Simulation summary

According to r2SCAN, an O atom (bonded to 2 In and 2 Zn; 2.76 Å from the defect) at an O vacancy holding two H (charge 0; as two H on metals; the missing O was bonded to 1 In and 3 Zn; nearest metals Zn at 1.9 Å, In at 2.0 Å, Zn at 2.1 Å, Zn at 2.9 Å and Zn at 3.1 Å) in low-density a-InGaZnO4 (ρ = 4.75 g/cm³) (remark: not checked against measurements; a learned potential made the glass; with the core hole its sign may differ) has an initial-state contribution to the O 1s binding energy shift from the average over O atoms in the defect-free film of 0.14 eV and an initial-state oxygen 1s core-electron binding energy minus that of the same atom without the defect of 0.03 eV.
At the PBEsol + transition-state theory with r2SCAN vibrations level, the Cu vacancy on Al/Cu-terminated C2/m CuAl(001) (ideal cut, lowest-energy termination, cell with β = 125°) (remark: the same calculation in r2SCAN missed its lab check on pure metals' adatoms) shows a log10 of the defect diffusion coefficient along [0-10] in cm²/s at 300 °C of -8.8, a base-10 logarithm of the surface mass-transport coefficient δD in cm³ s⁻¹ in the [0-10] direction at 100 °C, stoichiometric material of -22.0, a base-10 logarithm of the surface mass-transport coefficient δD in cm³ s⁻¹ in the [0-10] direction at 300 °C, stoichiometric material of -17.8 and a base-10 logarithm of the surface mass-transport coefficient δD in cm³ s⁻¹ in the [0-10] direction at 400 °C, stoichiometric material of -16.6.
At the RPBE on r2SCAN geometries level, substitutional Mo on the W site at the maximum of the generalized stacking fault energy (GSFE) curve for 1/2[1-11] slip on the (110) plane in wolfram (space group Im-3m) (remark: not checked against measurements) shows a segregation energy at the site closest to the fault plane (negative = bound) of -0.038 eV.
According to B3LYP-D4/C-PCM, the first intermediate in the aqueous cleavage of the Ge-O bond of Ge(OH)3-OSi(OH)3 (a cluster model of SiGe's oxide) by H2O2 (keeping its O-O bond) (3 further explicit waters, etchant at 1 mol/L, associative path; at this point: adduct) has a distance between the central Ge and the leaving O of 1.815 Å.
According to r2SCAN, an O atom (bonded to 1 In, 1 Ga and 2 Zn; 3.13 Å from the defect) at an O vacancy holding one H (charge -1; as H on metal; the missing O was bonded to 2 In and 2 Zn; nearest metals Zn at 1.5 Å, In at 2.1 Å, In at 2.2 Å, Zn at 2.4 Å and In at 3.4 Å) in amorphous In-Ga-Zn-O (In:Ga:Zn = 2:1:1) (remark: such values missed their lab check; a learned potential made the glass; it may ionize in a larger cell; metals trap two of the electrons, and in HSE06 such forms are almost never as stable as charge +1) has a ¹⁷O quadrupole coupling constant (C_Q) of -1.96 MHz and a η_Q of 0.80.
At the r2SCAN level, interstitial S in Pd (space group Fm-3m) (most stable site, S next to 6 Pd) (remark: run without spin, though r2SCAN would give the crystal moments) shows a q_Bader(S) of -0.02 e and a Bader atomic volume of sulfur of 10.4 Å^3.
At the harmonic transition-state theory on RPBE//rev-vdW-DF2 level, CH2OH* → CH2* + OH* on the Al-terminated γ-TiAl (110) surface shows a log₁₀ of the forward rate constant k_f (s⁻¹) at 200 °C of 6.7, a log₁₀ of the forward rate constant k_f (s⁻¹) at 300 °C of 7.7, a log₁₀ of the forward rate constant k_f (s⁻¹) at 400 °C of 8.5 and a 300 °C reverse rate constant per site at unit coverages, log10(k/s⁻¹) of -6.1.
According to PW6B95-D3(BJ)//ωB97X-D3(BJ), the gas-phase insertion SiH2(CH3)2 + SiH2 → CH3SiH(CH3)SiH3 (remark: the same calculation in ωB97M-V missed its lab check on activation energies; a lower saddle may exist) has a TS enthalpy at 298 K relative to separated reactants (singlet pathway, step 2 of 2) of -75.5 kJ/mol.
At the B2GP-PLYP-D3(BJ)//ωB97X-D3(BJ) level, the removal of one bromine atom from an isolated SiClBr2 molecule to leave SiClBr (remark: not checked against measurements) shows an energy required to break the bond at T = 0 K of 2.19 eV.
According to r2SCAN, NbN (space group Fm-3m) (in shear on (001) along [110], other stresses relaxed) (remark: in r2SCAN the structure is unstable, or nearly so, even before it's strained) has a length of the most stretched Nb–N bond at 15.8% shear strain of 2.239 Å, a length of the most stretched Nb–N bond at 17.5% shear strain of 2.246 Å, a length of the most stretched Nb–N bond at 21% shear strain of 2.261 Å, a length of the most stretched Nb–N bond at 24.5% shear strain of 2.279 Å, a length of the most stretched Nb–N bond at 28% shear strain of 2.298 Å and a length of the most stretched Nb–N bond at 31.5% shear strain of 2.323 Å.
According to TASK, a Ga dangling bond (backed by three N) near the interface of SiO2 on the polar faces of GaN (0.7 Å into the GaN from interface 1, the Ga face, (0001), of GaN against SiO2) (remark: one site in one model; the same calculation in HSE06 failed its lab check on Si and SiC) has an effective correlation energy U for defect charge q = 0 of 1.09 eV.
According to HSE06, an oxygen dopant on a carbon site neighboring a silicon-site vacancy in 3C-carborundum (3C host, spin-3/2 center in the +1 charge state, symmetry close to C_3v) (remark: a state with opposed spins is lower; not HSE06's ground state) has an integrated spin density summed over all C sites of 2.82 electrons, an integrated spin density summed over all O sites of 0.02 electrons and an integrated spin density summed over all Si sites of 0.16 electrons.
According to r2SCAN+rVV10//rev-vdW-DF2, Al(CH3CH(CH2)CH3)3F* → Al(CH3CH(CH2)CH3)2F* + CH3CH(CH2)CH3* on the Al/Rh-terminated RhAl(110) surface (remark: this method puts whole depositions too far uphill) has a reaction energy relative to isolated adsorbed species, without coadsorbate interactions of -0.64 eV.
At the TASK on r2SCAN geometries level, the (111) nanotwin three interplanar spacings thick in zinc telluride (space group F-43m) (interface pair recurring every 53 Å) (remark: not checked against measurements; a shift away from the gap comes only from the repetition) shows a calculated decrease in band gap of -0.002 eV, a valence band maximum relative to that of the perfect crystal of 0.006 eV and a conduction band offset relative to the perfect crystal (positive upward) of 0.009 eV.
At the harmonic transition-state theory on RPBE//rev-vdW-DF2 level, CO_ads → C_ads + O_ads on Ir(211) (O precoverage 3.7 nm⁻²) (1.09 nm² of surface per periodic cell) shows a log₁₀ of the forward rate constant k_f (s⁻¹) at 200 °C of -20.0, a log₁₀ of the forward rate constant k_f (s⁻¹) at 300 °C of -14.5, a log₁₀ of the forward rate constant k_f (s⁻¹) at 400 °C of -10.6, a 300 °C reverse rate constant per site at unit coverages, log10(k/s⁻¹) of 5.5 and a common logarithm of the reaction probability per surface collision from the gas phase at 300 °C, layer blocking not included of -17.0.
According to scalar-relativistic LDA, a two-atom system of uncharged Ar and Tl in free space (head-on impact, CM-frame energies, lowest electronic state obtained) (remark: not checked against measurements) has a minimum internuclear distance at a collision energy of 300 eV of 0.869 Å, a minimum internuclear distance at a collision energy of 1000 eV of 0.628 Å and a minimum internuclear distance at a collision energy of 3000 eV of 0.4397 Å.
According to r2SCAN+rVV10, the etch step HBr(g) → Br (on 1 Ga) + H (on 1 As) (HBr splitting its H-Br bond, starting over Ga and As) on bare (110) surface of GaAs (computational cell spanning 1.35 nm² in the surface plane) (remark: charges from the smooth valence density) has a total Bader charge Q of the gas-derived atoms in the adsorbed-product structure of -0.73 e.
At the LAK on r2SCAN geometries level, In-doped ZnO (P63mc, 2.08% of Zn sites substituted, 8.8×10²⁰ cm⁻³) (neutral dopants on a regular lattice, r2SCAN cell of the dopant-free crystal, SOC off) (remark: the same calculation in HSE06 missed its lab check) shows a calculated host band gap change from the same number of free electrons alone (jellium countercharge, no dopant atoms) of -0.006 eV, a shift of the absorption edge to higher energy in the dopant-free host with the same number of extra electrons in jellium of 1.136 eV, an optical effective mass of the undoped host with the same number of electrons added in a jellium background of 0.438 m0 and a bare plasma frequency ω_p of the dopant-free host with equally many electrons in jellium of 1.67 eV.
At the r2SCAN level, tin incorporated on the nickel sublattice at the Σ5 (310) symmetric tilt grain boundary about [001] in CsCl-type NiAl (solute coverage 1.29 atoms/nm²) shows a smallest distance between an tin atom and any nickel atom of 2.36 Å, a smallest distance between an tin atom and any aluminum atom of 2.71 Å and a grain boundary expansion relative to the clean boundary, measured along the boundary normal of 0.12 Å.
According to r2SCAN, tungsten vacancy in amorphous W36Si14N50 (mean value over the sites sampled) (remark: not checked against measurements; a learned potential made the glass; some hops don't start from their lowest state; sites were chosen for an easy hop of the host's atom) has an energy barrier for a neighboring W atom to hop into the vacancy of 1.46 eV.
At the PBE0-D3(BJ)//ωB97X-D3(BJ) level, gaseous CuCp(CNMe) (name: (cyclopentadienyl)(methyl isocyanide)copper) (remark: not checked against measurements; the ion is at best metastable) shows a VDE of the anion of 1.13 eV.
According to TASK, α-tungsten monocarbide (remark: not checked against measurements) has a ballistic conductance per unit area across the (0001) plane of 0.215 ×10¹⁵ S/m², a ballistic conductance per unit area across the (10-10) plane of 0.255 ×10¹⁵ S/m², a ballistic conductance per unit area across the (11-20) plane of 0.255 ×10¹⁵ S/m², a ballistic conductance per unit area across the (10-11) plane of 0.258 ×10¹⁵ S/m² and an average Sharvin conductance per unit area over all plane orientations of 0.254 ×10¹⁵ S/m².
At the r2SCAN+rVV10//rev-vdW-DF2 level, the formation of Mo(CH3NCH2)(N(CH3)2)3* and H* from Mo(N(CH3)2)4* on the (110) surface of Mo with O preadsorbed at an areal density of 4.6 nm⁻² (1.75 nm² of surface per periodic cell) (remark: the same calculation in rev-vdW-DF2 missed its lab check on clean surfaces' barriers) shows an energy barrier for the surface reaction from the adsorbed initial state of 0.50 eV, a TS energy vs. gas-phase reactant of -3.51 eV and a difference in gas-referenced transition-state energy between the covered and clean surfaces (covered − clean) of 0.46 eV.
According to RPBE//rev-vdW-DF2, *RuO2 → *RuO + *O on Ru(0001) predosed with silicon to 15.7 atoms nm⁻² (1.02 nm² of surface per periodic cell) (remark: the layer is metastable; the clean surface was searched harder than the layer; no saddle was found on the path) has a peak energy shift ΔE_peak vs. the clean surface (proposed path, gas-referenced energies) of -1.61 eV.